Relaxed structures from a DFT study of the etch step *Ga + *NH2 + HF(g) + H2O(g) → *Ga-F + H2O(g) + NH3(g) (HF turning NH2 into NH3, with H2O as the proton's relay) on GaN(0001), with NH2 on three in four of the top Ga atoms and NH3 on the rest

They can include metastable forms and reference structures, such as a clean host or a free molecule. Learned potentials proposed many of the starting structures, and made any amorphous part.

A slab (FGa48H39N60O), relaxed in r2SCAN+rVV10 with the first 57 atoms held:
149
Lattice="11.0056 0 0 -5.5028 9.5311 0 0 0 27.5" pbc="T T F"
H 1.828 0.011 6
H -0.904 1.588 6
H 1.828 3.165 6
H 7.331 3.188 6
H 4.598 4.766 6
H 7.33 6.342 6
H 1.828 6.365 6
H -0.904 7.942 6
H 1.828 9.52 6
N 7.339 0.003 7.02
N 4.586 1.588 6.954
N 10.085 1.588 7.02
N 1.836 3.18 7.02
N 7.339 3.174 7.02
N -0.917 4.766 6.954
N 4.582 4.766 7.02
N -3.667 6.357 7.02
N 1.836 6.351 7.02
N -0.921 7.943 7.02
N 4.586 7.943 6.954
N -3.667 9.528 7.02
Ga 3.708 0.068 7.603
Ga 0.917 1.588 7.64
Ga 6.342 1.589 7.604
Ga 3.708 3.109 7.603
Ga -1.795 3.245 7.604
Ga 0.839 4.766 7.603
Ga 6.42 4.766 7.64
Ga -1.795 6.286 7.603
Ga 3.708 6.422 7.603
Ga 0.917 7.943 7.64
Ga 6.342 7.943 7.603
Ga 3.708 9.463 7.604
N 3.668 0 9.56
N 9.171 0 9.56
N 0.917 1.589 9.56
N 6.42 1.589 9.56
N -1.834 3.177 9.56
N 3.668 3.177 9.56
N 0.917 4.766 9.56
N 6.42 4.766 9.56
N -1.834 6.354 9.56
N 3.668 6.354 9.56
N -4.586 7.943 9.56
N 0.917 7.943 9.56
Ga 1.834 0 10.198
Ga 7.337 0 10.198
Ga -0.917 1.589 10.198
Ga 4.586 1.589 10.198
Ga 1.834 3.177 10.198
Ga 7.337 3.177 10.198
Ga -0.917 4.766 10.198
Ga 4.586 4.766 10.198
Ga -3.669 6.354 10.198
Ga 1.834 6.354 10.198
Ga -0.917 7.943 10.198
Ga 4.586 7.943 10.198
N 1.836 0.004 12.143
N -0.911 1.587 12.135
N 4.584 1.587 12.144
N 1.83 3.173 12.138
N 7.337 3.184 12.136
N -0.919 4.766 12.147
N 4.591 4.765 12.138
N 1.831 6.359 12.138
N 7.334 6.353 12.144
N -0.916 7.94 12.144
N 4.588 7.942 12.146
N 1.828 9.528 12.136
Ga 9.165 0.005 12.775
Ga 0.917 1.587 12.804
Ga 6.424 1.594 12.778
Ga 3.665 3.18 12.78
Ga 9.17 3.168 12.781
Ga 0.922 4.766 12.781
Ga 6.42 4.766 12.804
Ga 3.665 6.348 12.778
Ga -1.84 6.355 12.793
Ga -4.579 7.946 12.789
Ga 0.915 7.944 12.802
Ga -1.832 9.528 12.792
N 9.161 0.007 14.713
N 0.919 1.585 14.743
N 6.429 1.599 14.714
N 3.664 3.183 14.719
N 9.173 3.159 14.721
N 0.926 4.768 14.723
N 6.419 4.768 14.744
N -1.845 6.35 14.747
N 3.663 6.348 14.722
N 0.916 7.944 14.742
N -4.58 7.953 14.741
N -1.824 9.527 14.744
Ga 4.596 1.6 15.299
Ga -0.913 4.752 15.288
Ga 4.577 7.946 15.274
Ga 1.847 0.013 15.409
Ga 7.332 0.006 15.386
Ga 10.095 1.575 15.395
Ga 1.833 3.176 15.395
Ga 7.341 3.184 15.396
Ga 4.585 4.761 15.397
Ga 1.839 6.36 15.389
Ga 7.319 6.355 15.407
Ga -0.911 7.933 15.406
N 7.188 0.094 17.281
N 1.998 0.15 17.307
N 10.119 1.383 17.305
N 4.651 1.684 17.289
N 1.736 3.186 17.309
N 7.467 3.26 17.308
N -0.908 4.603 17.281
N 4.588 4.678 17.31
N 1.778 6.353 17.329
N 7.105 6.395 17.309
N -0.884 7.696 17.298
N 4.513 7.969 17.265
H 0.829 6.73 17.481
H 5.496 1.185 17.615
H 1.833 2.203 17.582
H 4.685 2.685 17.557
H -1.785 4.115 17.552
H -0.068 4.06 17.551
H 5.371 5.264 17.609
H 1.692 5.376 17.608
H -1.771 7.336 17.631
H 5.296 7.415 17.625
H 3.633 7.552 17.579
H 4.566 8.964 17.56
H 3.802 1.263 17.674
H -0.076 1.863 17.686
H 9.332 1.871 17.724
H 7.371 2.315 17.676
H 2.572 3.611 17.702
H 6.654 3.742 17.683
H 3.773 5.16 17.682
H -0.857 5.532 17.699
H -3.641 7.278 17.731
H 1.386 8.737 17.662
H -2.826 9.041 17.701
H 1.142 0.077 17.843
H 8.066 0.289 17.752
H 7.561 5.651 17.826
H -0.614 8.442 17.93
H 2.116 7.07 18.88
O 2.172 7.599 19.734
H 0.87 8.457 19.894
F 0.049 8.965 19.923
H 2.272 6.959 20.445

A slab (FGa48H39N60O), relaxed in r2SCAN+rVV10 with the first 57 atoms held:
149
Lattice="11.0056 0 0 -5.5028 9.5311 0 0 0 27.5" pbc="T T F"
H 1.828 0.011 6
H -0.904 1.588 6
H 1.828 3.165 6
H 7.331 3.188 6
H 4.598 4.766 6
H 7.33 6.342 6
H 1.828 6.365 6
H -0.904 7.942 6
H 1.828 9.52 6
N 7.339 0.003 7.02
N 4.586 1.588 6.954
N 10.085 1.588 7.02
N 1.836 3.18 7.02
N 7.339 3.174 7.02
N -0.917 4.766 6.954
N 4.582 4.766 7.02
N -3.667 6.357 7.02
N 1.836 6.351 7.02
N -0.921 7.943 7.02
N 4.586 7.943 6.954
N -3.667 9.528 7.02
Ga 3.708 0.068 7.603
Ga 0.917 1.588 7.64
Ga 6.342 1.589 7.604
Ga 3.708 3.109 7.603
Ga -1.795 3.245 7.604
Ga 0.839 4.766 7.603
Ga 6.42 4.766 7.64
Ga -1.795 6.286 7.603
Ga 3.708 6.422 7.603
Ga 0.917 7.943 7.64
Ga 6.342 7.943 7.603
Ga 3.708 9.463 7.604
N 3.668 0 9.56
N 9.171 0 9.56
N 0.917 1.589 9.56
N 6.42 1.589 9.56
N -1.834 3.177 9.56
N 3.668 3.177 9.56
N 0.917 4.766 9.56
N 6.42 4.766 9.56
N -1.834 6.354 9.56
N 3.668 6.354 9.56
N -4.586 7.943 9.56
N 0.917 7.943 9.56
Ga 1.834 0 10.198
Ga 7.337 0 10.198
Ga -0.917 1.589 10.198
Ga 4.586 1.589 10.198
Ga 1.834 3.177 10.198
Ga 7.337 3.177 10.198
Ga -0.917 4.766 10.198
Ga 4.586 4.766 10.198
Ga -3.669 6.354 10.198
Ga 1.834 6.354 10.198
Ga -0.917 7.943 10.198
Ga 4.586 7.943 10.198
N 1.831 0.001 12.143
N -0.913 1.59 12.138
N 4.583 1.587 12.145
N 1.833 3.171 12.138
N 7.334 3.18 12.138
N -0.917 4.766 12.144
N 4.59 4.766 12.138
N 1.832 6.36 12.137
N 7.336 6.351 12.143
N -0.913 7.944 12.14
N 4.588 7.944 12.146
N 1.832 9.526 12.138
Ga 9.168 0.006 12.782
Ga 0.917 1.588 12.805
Ga 6.423 1.587 12.78
Ga 3.666 3.181 12.782
Ga 9.169 3.173 12.781
Ga 0.925 4.766 12.778
Ga 6.419 4.764 12.798
Ga -1.833 6.359 12.784
Ga 3.666 6.352 12.78
Ga -4.581 7.942 12.791
Ga 0.916 7.943 12.805
Ga -1.838 9.526 12.789
N 9.167 0.009 14.721
N 0.916 1.587 14.743
N 6.423 1.586 14.721
N 3.669 3.186 14.725
N 9.165 3.174 14.725
N 0.929 4.765 14.717
N 6.419 4.763 14.738
N -1.832 6.359 14.73
N 3.666 6.352 14.721
N -4.579 7.937 14.748
N 0.914 7.943 14.745
N -1.84 9.525 14.737
Ga 4.585 1.59 15.294
Ga -0.908 4.762 15.287
Ga 4.582 7.944 15.299
Ga 1.835 0.007 15.415
Ga -0.914 1.591 15.392
Ga 1.835 3.176 15.396
Ga 7.334 3.175 15.389
Ga 4.587 4.769 15.389
Ga 7.336 6.345 15.379
Ga 1.835 6.357 15.393
Ga -0.917 7.942 15.412
Ga 1.829 9.53 15.394
N 7.229 0.053 17.309
N 1.885 0.161 17.306
N 10.066 1.505 17.308
N 4.583 1.61 17.291
N 1.757 3.214 17.309
N 7.381 3.227 17.308
N -0.799 4.717 17.283
N 4.643 4.725 17.308
N -3.56 6.225 17.313
N 1.923 6.43 17.307
N -0.79 7.819 17.313
N 4.44 8.038 17.283
H 0.065 4.195 17.535
H 7.603 5.233 17.509
H 3.567 7.541 17.542
H 4.384 9.041 17.534
H 5.419 1.104 17.618
H 3.722 1.155 17.621
H 1.846 2.244 17.619
H 4.605 2.589 17.606
H 6.498 3.612 17.64
H 5.45 5.27 17.602
H -0.743 5.685 17.623
H -2.678 6.659 17.572
H 1.035 6.81 17.635
H -0.067 8.463 17.628
H 0.962 0.29 17.708
H 8.051 0.516 17.688
H -0.114 1.961 17.687
H 9.303 2.073 17.667
H 7.363 2.283 17.683
H 2.588 3.656 17.69
H -1.625 4.246 17.663
H 3.862 5.247 17.696
H 1.928 5.494 17.701
H 1.817 8.64 17.676
H 5.204 7.635 17.821
H -3.217 8.922 17.826
H -1.575 8.074 17.903
H 6.708 6.679 18.617
O 6.328 7.13 19.48
H -3.394 7.848 19.829
F -2.514 8.271 19.831
H 6.085 6.435 20.099

A slab (FGa48H39N60O), relaxed in r2SCAN+rVV10 with the first 57 atoms held:
149
Lattice="11.0056 0 0 -5.5028 9.5311 0 0 0 27.5" pbc="T T F"
H 1.828 0.011 6
H -0.904 1.588 6
H 1.828 3.165 6
H 7.331 3.188 6
H 4.598 4.766 6
H 7.33 6.342 6
H 1.828 6.365 6
H -0.904 7.942 6
H 1.828 9.52 6
N 7.339 0.003 7.02
N 4.586 1.588 6.954
N 10.085 1.588 7.02
N 1.836 3.18 7.02
N 7.339 3.174 7.02
N -0.917 4.766 6.954
N 4.582 4.766 7.02
N -3.667 6.357 7.02
N 1.836 6.351 7.02
N -0.921 7.943 7.02
N 4.586 7.943 6.954
N -3.667 9.528 7.02
Ga 3.708 0.068 7.603
Ga 0.917 1.588 7.64
Ga 6.342 1.589 7.604
Ga 3.708 3.109 7.603
Ga -1.795 3.245 7.604
Ga 0.839 4.766 7.603
Ga 6.42 4.766 7.64
Ga -1.795 6.286 7.603
Ga 3.708 6.422 7.603
Ga 0.917 7.943 7.64
Ga 6.342 7.943 7.603
Ga 3.708 9.463 7.604
N 3.668 0 9.56
N 9.171 0 9.56
N 0.917 1.589 9.56
N 6.42 1.589 9.56
N -1.834 3.177 9.56
N 3.668 3.177 9.56
N 0.917 4.766 9.56
N 6.42 4.766 9.56
N -1.834 6.354 9.56
N 3.668 6.354 9.56
N -4.586 7.943 9.56
N 0.917 7.943 9.56
Ga 1.834 0 10.198
Ga 7.337 0 10.198
Ga -0.917 1.589 10.198
Ga 4.586 1.589 10.198
Ga 1.834 3.177 10.198
Ga 7.337 3.177 10.198
Ga -0.917 4.766 10.198
Ga 4.586 4.766 10.198
Ga -3.669 6.354 10.198
Ga 1.834 6.354 10.198
Ga -0.917 7.943 10.198
Ga 4.586 7.943 10.198
N 1.836 0.002 12.146
N -0.913 1.586 12.136
N 4.586 1.585 12.145
N 1.831 3.172 12.136
N 7.337 3.184 12.137
N -0.921 4.767 12.146
N 4.593 4.764 12.135
N 1.831 6.361 12.135
N 7.334 6.354 12.146
N -0.916 7.94 12.145
N 4.588 7.943 12.146
N 1.829 9.528 12.136
Ga 9.164 0.003 12.78
Ga 0.915 1.588 12.798
Ga 6.428 1.592 12.781
Ga 3.668 3.18 12.774
Ga 9.171 3.169 12.783
Ga 0.922 4.768 12.773
Ga 6.422 4.766 12.805
Ga 3.666 6.347 12.775
Ga -1.84 6.357 12.796
Ga -4.582 7.944 12.793
Ga 0.916 7.944 12.804
Ga -1.832 9.526 12.793
N 9.158 0.002 14.719
N 0.915 1.59 14.739
N 6.433 1.599 14.718
N 3.666 3.182 14.711
N 9.176 3.16 14.724
N 0.925 4.769 14.71
N 6.423 4.768 14.744
N 3.663 6.342 14.711
N 0.913 7.945 14.743
N -1.844 6.351 14.751
N -4.586 7.954 14.751
N -1.828 9.527 14.751
Ga 4.596 1.601 15.291
Ga -0.909 4.753 15.288
Ga 4.565 7.937 15.287
Ga 1.84 0.02 15.388
Ga 7.327 0 15.399
Ga 10.091 1.573 15.4
Ga 1.834 3.186 15.373
Ga 7.346 3.186 15.399
Ga 4.586 4.762 15.392
Ga 1.834 6.357 15.393
Ga 7.32 6.356 15.414
Ga -0.908 7.929 15.419
N 1.92 0.077 17.33
N 7.2 0.106 17.302
N 10.096 1.38 17.308
N 4.712 1.687 17.276
N 1.768 3.17 17.291
N 7.49 3.272 17.311
N -0.84 4.638 17.279
N 4.603 4.654 17.304
N 1.91 6.406 17.303
N 7.117 6.356 17.317
N -0.865 7.724 17.311
N 4.439 7.907 17.277
H 1.843 2.175 17.505
H 4.731 2.693 17.536
H -0.005 4.081 17.535
H 3.538 7.44 17.523
H 5.589 1.206 17.56
H -1.713 4.18 17.591
H 5.399 5.221 17.602
H 1.031 6.834 17.603
H 4.456 8.886 17.606
H -2.82 8.985 17.593
H 8.089 0.393 17.701
H -0.041 1.737 17.693
H 9.385 1.971 17.728
H 7.426 2.331 17.693
H 2.631 3.563 17.659
H 6.666 3.73 17.693
H 3.806 5.153 17.69
H 1.859 5.465 17.684
H -0.748 5.579 17.669
H -1.726 7.347 17.686
H 5.216 7.358 17.654
H 1.524 8.727 17.717
H -4.432 9.201 17.711
H 3.933 1.243 17.752
H 7.559 5.573 17.787
H -3.592 7.198 17.792
H -0.596 8.493 17.915
H 2.01 0.907 18.956
F 4.466 0.031 19.82
O 2.221 1.116 19.902
H 3.629 0.491 19.979
H 2.13 2.07 19.991

A slab (FGa48H34N59), relaxed in r2SCAN+rVV10 with the first 57 atoms held:
142
Lattice="11.0056 0 0 -5.5028 9.5311 0 0 0 27.5" pbc="T T F"
H 1.828 0.011 6
H -0.904 1.588 6
H 1.828 3.165 6
H 7.331 3.188 6
H 4.598 4.766 6
H 7.33 6.342 6
H 1.828 6.365 6
H -0.904 7.942 6
H 1.828 9.52 6
N 7.339 0.003 7.02
N 4.586 1.588 6.954
N 10.085 1.588 7.02
N 1.836 3.18 7.02
N 7.339 3.174 7.02
N -0.917 4.766 6.954
N 4.582 4.766 7.02
N -3.667 6.357 7.02
N 1.836 6.351 7.02
N -0.921 7.943 7.02
N 4.586 7.943 6.954
N -3.667 9.528 7.02
Ga 3.708 0.068 7.603
Ga 0.917 1.588 7.64
Ga 6.342 1.589 7.604
Ga 3.708 3.109 7.603
Ga -1.795 3.245 7.604
Ga 0.839 4.766 7.603
Ga 6.42 4.766 7.64
Ga -1.795 6.286 7.603
Ga 3.708 6.422 7.603
Ga 0.917 7.943 7.64
Ga 6.342 7.943 7.603
Ga 3.708 9.463 7.604
N 3.668 0 9.56
N 9.171 0 9.56
N 0.917 1.589 9.56
N 6.42 1.589 9.56
N -1.834 3.177 9.56
N 3.668 3.177 9.56
N 0.917 4.766 9.56
N 6.42 4.766 9.56
N -1.834 6.354 9.56
N 3.668 6.354 9.56
N -4.586 7.943 9.56
N 0.917 7.943 9.56
Ga 1.834 0 10.198
Ga 7.337 0 10.198
Ga -0.917 1.589 10.198
Ga 4.586 1.589 10.198
Ga 1.834 3.177 10.198
Ga 7.337 3.177 10.198
Ga -0.917 4.766 10.198
Ga 4.586 4.766 10.198
Ga -3.669 6.354 10.198
Ga 1.834 6.354 10.198
Ga -0.917 7.943 10.198
Ga 4.586 7.943 10.198
N 1.834 0.005 12.141
N -0.913 1.583 12.141
N 4.586 1.592 12.143
N 1.828 3.172 12.139
N 7.338 3.183 12.138
N -0.918 4.761 12.146
N 4.591 4.765 12.137
N 1.833 6.356 12.135
N 7.332 6.353 12.14
N -0.914 7.941 12.145
N 4.587 7.944 12.147
N 1.832 9.53 12.136
Ga 3.667 0.004 12.778
Ga 9.165 0.002 12.79
Ga 0.915 1.587 12.81
Ga 6.426 1.593 12.782
Ga 3.663 3.184 12.782
Ga 9.171 3.165 12.788
Ga 0.923 4.766 12.784
Ga 6.42 4.765 12.805
Ga -1.842 6.349 12.776
Ga 3.667 6.349 12.781
Ga -4.58 7.947 12.791
Ga 0.926 7.943 12.791
N 3.678 0.003 14.732
N 0.918 1.583 14.75
N 6.429 1.597 14.718
N 3.659 3.187 14.72
N 9.176 3.158 14.732
N 0.924 4.77 14.725
N 6.421 4.77 14.743
N -1.843 6.348 14.73
N 3.66 6.346 14.718
N 0.924 7.944 14.733
N -4.576 7.953 14.737
N 3.651 9.529 14.736
Ga 4.595 1.607 15.294
Ga -0.913 4.755 15.29
Ga -0.911 7.935 15.286
Ga 4.581 7.934 15.292
Ga 1.845 0.011 15.417
Ga 7.329 0.008 15.41
Ga 10.095 1.569 15.414
Ga 1.828 3.177 15.403
Ga 7.341 3.186 15.403
Ga 4.587 4.766 15.396
Ga 1.834 6.359 15.406
Ga 7.323 6.357 15.415
F -0.913 7.89 17.136
N 2.089 0.121 17.303
N 7.144 0.112 17.31
N 10.131 1.338 17.313
N 4.603 1.711 17.279
N 1.694 3.201 17.313
N 7.459 3.241 17.313
N -0.93 4.679 17.285
N 4.589 4.679 17.308
N 1.915 6.406 17.315
N 7.207 6.382 17.319
N 4.591 7.91 17.28
H 4.592 2.718 17.535
H 3.755 1.244 17.626
H 5.453 1.262 17.637
H 1.814 2.229 17.609
H 7.415 2.271 17.633
H -1.792 4.168 17.562
H -0.079 4.163 17.576
H 5.379 5.231 17.642
H 3.735 7.432 17.6
H 5.433 7.396 17.586
H -2.755 8.947 17.618
H 4.623 8.903 17.58
H 0.945 8.967 17.611
H 9.283 1.698 17.741
H -0.129 1.896 17.718
H 2.497 3.669 17.724
H 6.61 3.651 17.694
H 3.783 5.189 17.664
H 1.689 5.498 17.709
H 7.48 5.482 17.706
H -0.929 5.616 17.684
H 1.196 7.029 17.669
H -3.144 7.051 17.71
H 2.482 9.424 17.829
H 1.242 0.014 17.851

A slab (FGa48H34N59), relaxed in r2SCAN+rVV10 with the first 57 atoms held:
142
Lattice="11.0056 0 0 -5.5028 9.5311 0 0 0 27.5" pbc="T T F"
H 1.828 0.011 6
H -0.904 1.588 6
H 1.828 3.165 6
H 7.331 3.188 6
H 4.598 4.766 6
H 7.33 6.342 6
H 1.828 6.365 6
H -0.904 7.942 6
H 1.828 9.52 6
N 7.339 0.003 7.02
N 4.586 1.588 6.954
N 10.085 1.588 7.02
N 1.836 3.18 7.02
N 7.339 3.174 7.02
N -0.917 4.766 6.954
N 4.582 4.766 7.02
N -3.667 6.357 7.02
N 1.836 6.351 7.02
N -0.921 7.943 7.02
N 4.586 7.943 6.954
N -3.667 9.528 7.02
Ga 3.708 0.068 7.603
Ga 0.917 1.588 7.64
Ga 6.342 1.589 7.604
Ga 3.708 3.109 7.603
Ga -1.795 3.245 7.604
Ga 0.839 4.766 7.603
Ga 6.42 4.766 7.64
Ga -1.795 6.286 7.603
Ga 3.708 6.422 7.603
Ga 0.917 7.943 7.64
Ga 6.342 7.943 7.603
Ga 3.708 9.463 7.604
N 3.668 0 9.56
N 9.171 0 9.56
N 0.917 1.589 9.56
N 6.42 1.589 9.56
N -1.834 3.177 9.56
N 3.668 3.177 9.56
N 0.917 4.766 9.56
N 6.42 4.766 9.56
N -1.834 6.354 9.56
N 3.668 6.354 9.56
N -4.586 7.943 9.56
N 0.917 7.943 9.56
Ga 1.834 0 10.198
Ga 7.337 0 10.198
Ga -0.917 1.589 10.198
Ga 4.586 1.589 10.198
Ga 1.834 3.177 10.198
Ga 7.337 3.177 10.198
Ga -0.917 4.766 10.198
Ga 4.586 4.766 10.198
Ga -3.669 6.354 10.198
Ga 1.834 6.354 10.198
Ga -0.917 7.943 10.198
Ga 4.586 7.943 10.198
N 1.833 0.005 12.139
N 7.334 0.001 12.14
N -0.914 1.584 12.141
N 4.587 1.592 12.146
N 1.828 3.172 12.136
N 7.34 3.182 12.142
N -0.919 4.762 12.145
N 4.591 4.763 12.138
N 1.836 6.359 12.135
N 7.329 6.352 12.139
N -0.911 7.941 12.143
N 4.585 7.943 12.145
Ga 3.666 0.001 12.774
Ga 9.167 0.001 12.793
Ga 0.915 1.588 12.806
Ga 6.426 1.595 12.788
Ga 3.66 3.183 12.783
Ga 9.173 3.166 12.791
Ga 0.924 4.768 12.776
Ga 6.419 4.764 12.808
Ga 3.671 6.347 12.784
Ga -1.844 6.352 12.771
Ga -4.583 7.946 12.79
Ga 0.927 7.943 12.793
N 0.916 1.585 14.742
N 6.426 1.606 14.736
N -1.821 3.162 14.742
N 3.649 3.182 14.723
N 0.925 4.774 14.713
N 6.422 4.765 14.746
N 3.667 6.338 14.721
N -1.848 6.356 14.72
N 0.927 7.942 14.74
N -4.582 7.953 14.732
N -1.829 9.527 14.724
N 3.65 9.525 14.735
Ga 4.585 1.599 15.289
Ga -0.911 4.77 15.276
Ga -0.912 7.937 15.29
Ga 4.579 7.933 15.305
Ga 1.839 0.008 15.41
Ga 7.322 0.004 15.414
Ga 10.097 1.559 15.417
Ga 1.815 3.178 15.398
Ga 7.352 3.193 15.406
Ga 4.588 4.755 15.401
Ga 1.839 6.353 15.402
Ga 7.32 6.362 15.412
F -0.93 7.874 17.14
N 7.324 0.027 17.315
N 2.044 0.136 17.297
N 10.136 1.294 17.299
N 4.44 1.658 17.272
N 1.616 3.238 17.306
N 7.523 3.33 17.307
N 4.599 4.597 17.312
N -0.889 4.813 17.272
N 1.936 6.384 17.308
N 7.196 6.374 17.312
N 4.599 7.828 17.285
H 3.503 1.254 17.5
H 1.594 2.272 17.629
H 4.511 2.655 17.558
H -0.052 4.272 17.567
H -1.765 4.384 17.599
H 7.433 5.44 17.644
H -0.833 5.778 17.596
H 5.437 7.284 17.561
H 3.725 7.376 17.596
H 7.107 0.955 17.66
H 9.24 0.978 17.663
H 5.15 1.088 17.721
H 8.103 2.598 17.701
H 2.454 3.616 17.74
H 3.814 5.128 17.686
H 5.411 5.099 17.665
H 1.7 5.474 17.691
H -3.122 6.997 17.723
H 1.245 7.018 17.693
H 4.658 8.782 17.652
H -2.917 8.902 17.683
H 1.136 8.931 17.722
H 1.143 0.167 17.764
H 6.649 3.353 17.822
H -0.517 2.049 17.874

A slab (FGa48H34N59), relaxed in r2SCAN+rVV10 with the first 57 atoms held:
142
Lattice="11.0056 0 0 -5.5028 9.5311 0 0 0 27.5" pbc="T T F"
H 1.828 0.011 6
H -0.904 1.588 6
H 1.828 3.165 6
H 7.331 3.188 6
H 4.598 4.766 6
H 7.33 6.342 6
H 1.828 6.365 6
H -0.904 7.942 6
H 1.828 9.52 6
N 7.339 0.003 7.02
N 4.586 1.588 6.954
N 10.085 1.588 7.02
N 1.836 3.18 7.02
N 7.339 3.174 7.02
N -0.917 4.766 6.954
N 4.582 4.766 7.02
N -3.667 6.357 7.02
N 1.836 6.351 7.02
N -0.921 7.943 7.02
N 4.586 7.943 6.954
N -3.667 9.528 7.02
Ga 3.708 0.068 7.603
Ga 0.917 1.588 7.64
Ga 6.342 1.589 7.604
Ga 3.708 3.109 7.603
Ga -1.795 3.245 7.604
Ga 0.839 4.766 7.603
Ga 6.42 4.766 7.64
Ga -1.795 6.286 7.603
Ga 3.708 6.422 7.603
Ga 0.917 7.943 7.64
Ga 6.342 7.943 7.603
Ga 3.708 9.463 7.604
N 3.668 0 9.56
N 9.171 0 9.56
N 0.917 1.589 9.56
N 6.42 1.589 9.56
N -1.834 3.177 9.56
N 3.668 3.177 9.56
N 0.917 4.766 9.56
N 6.42 4.766 9.56
N -1.834 6.354 9.56
N 3.668 6.354 9.56
N -4.586 7.943 9.56
N 0.917 7.943 9.56
Ga 1.834 0 10.198
Ga 7.337 0 10.198
Ga -0.917 1.589 10.198
Ga 4.586 1.589 10.198
Ga 1.834 3.177 10.198
Ga 7.337 3.177 10.198
Ga -0.917 4.766 10.198
Ga 4.586 4.766 10.198
Ga -3.669 6.354 10.198
Ga 1.834 6.354 10.198
Ga -0.917 7.943 10.198
Ga 4.586 7.943 10.198
N 1.837 0.006 12.141
N -0.91 1.586 12.139
N 4.583 1.589 12.147
N 1.83 3.174 12.141
N 7.334 3.182 12.137
N -0.92 4.764 12.143
N 4.589 4.762 12.14
N 1.834 6.357 12.145
N 7.331 6.352 12.138
N -0.915 7.941 12.136
N 4.59 7.944 12.146
N 1.833 9.529 12.135
Ga 9.168 0.005 12.784
Ga 0.919 1.588 12.81
Ga 6.425 1.59 12.781
Ga 3.662 3.18 12.791
Ga 9.168 3.168 12.782
Ga 0.915 4.762 12.778
Ga 6.42 4.765 12.806
Ga 3.677 6.35 12.776
Ga -1.841 6.357 12.782
Ga -4.575 7.948 12.788
Ga 0.913 7.95 12.791
Ga -1.833 9.524 12.79
N 9.164 0.004 14.725
N 0.921 1.592 14.75
N 6.431 1.585 14.718
N 3.655 3.18 14.738
N 9.168 3.163 14.72
N 0.91 4.772 14.731
N 6.415 4.764 14.743
N 3.678 6.349 14.73
N -1.846 6.358 14.718
N 0.912 7.947 14.733
N -4.572 7.956 14.732
N -1.824 9.517 14.736
Ga 4.595 1.589 15.292
Ga -0.938 4.764 15.293
Ga 1.838 6.363 15.286
Ga 4.593 7.951 15.29
Ga 1.848 0.016 15.414
Ga -0.914 1.582 15.403
Ga 1.819 3.182 15.417
Ga 7.336 3.177 15.396
Ga 4.591 4.752 15.415
Ga 7.327 6.352 15.404
Ga -0.92 7.931 15.409
Ga 1.831 9.528 15.406
F 1.876 6.384 17.136
N 7.253 0.043 17.315
N 2.03 0.165 17.313
N 10.138 1.455 17.313
N 4.613 1.608 17.28
N 7.41 3.225 17.308
N 1.601 3.337 17.303
N 4.627 4.639 17.319
N -1.032 4.721 17.279
N 7.22 6.427 17.313
N -0.919 7.722 17.31
N 4.668 7.974 17.286
H -1.899 4.209 17.535
H 3.738 1.14 17.58
H 5.455 1.104 17.599
H -0.087 2.046 17.609
H 4.638 2.593 17.587
H 6.536 3.633 17.64
H -0.204 4.219 17.625
H 1.881 4.26 17.62
H -1.068 5.682 17.638
H -2.926 6.876 17.634
H 0.015 7.464 17.615
H 5.543 7.485 17.562
H 4.688 8.969 17.576
H 8.153 0.305 17.708
H 1.174 0.532 17.719
H 9.33 1.914 17.724
H 7.372 2.272 17.665
H 3.72 4.871 17.71
H 5.269 5.326 17.705
H 7.292 5.486 17.694
H 3.858 7.505 17.685
H 1.573 8.64 17.67
H -3.358 8.784 17.744
H 2.117 2.656 17.85
H -1.157 8.56 17.826
